Simulation summary

formula & space group & system & functional & remark & calculated band gap [eV] & measured \\
\hline
Ti$_2$MoAl & - & film with its surfaces parallel to the (110) planes, ~14 Å thick & HSEsol & - & 0.00 & - \\
Mo$_3$PtS$_4$Te$_4$ & R3m, no. 160 & - & PBEsol+DMFT & - & 0.00 & - \\
MgCoGe & P4/nmm & (100) surface, 13.4 Å film & HSE06 hybrid DFT & - & 0.00 & - \\
Sn2Se3 & R-3c & (10-11) surface, 5.8 Å film & N12-SX & - & 1.00 & - \\
SrSbO$_3$ & C2/m, no. 12 & - & LAK & - & 1.59 & - \\
Ag2NiAlTe4 & C2 & - & DFT (PBEsol) & - & 0.00 & - \\
LiI & Fm-3m & - & sX-LDA & - & 4.73 & band gap 6.1 eV (rock salt, mostly low-temperature values) \\
AuAg4 & I4/mmm & - & HSE06 hybrid DFT & - & 0.00 & - \\
In3Se2S2 & C2/m & (010) surface, 3.9 Å film & r2SCAN+D3(BJ)-ATM & - & 0.00 & - \\
(11$\bar{2}$0) Au$_2$In$_2$SnBi surface & R3m, no. 160 & t$_{film}$ = 4.6 Å & HSE06 hybrid DFT & - & 0.00 & - \\
(1 0 0) Ta$_2$NbGe$_2$ surface & P4/mbm, no. 127 & t$_{film}$ = 10.2 Å & DFT (PBEsol) & - & 0.00 & - \\
(10$\bar{1}$0) TiTaAl surface & P6$_3$/mmc, no. 194 & t$_{film}$ = 11.8 Å & SCAN+rVV10 & - & 0.00 & - \\
RhCoNiAl3 & P3m1 & (11-20) surface, 6.1 Å film & optB88-vdW & - & 0.00 & - \\
(1 0 0) Ba$_4$As$_2$O surface & I4mm, no. 107 & t$_{film}$ = 5.1 Å & HSE06 hybrid DFT & - & 1.12 & - \\
Tl2TiO3 & Pnma & (100) surface, 12.6 Å film & HSE06 hybrid DFT & doubtful: the cells may differ in a second way, such as a distortion that only some of them made, so their differences needn't come from the stated change & 3.28 & - \\
tetragonal Ru$_2$Si$_3$ & - & - & TPSSh & - & 0.89 & band gap 0.44 eV (tetragonal (high-temperature), high-temperature phase, from resistivity, resistivity vs temperature) \\